First-principles data

When Co at a Σ = 13 (510)[001] symmetric tilt GB in face-centred cubic Cu (1 solute atom per 0.98 nm²) is calculated with r2SCAN (remark: not checked against measurements), the FS segregation energy with the solute in its most stable site on either fracture surface, substitutional site in bulk Cu as zero (negative = bound) is 0.02 eV.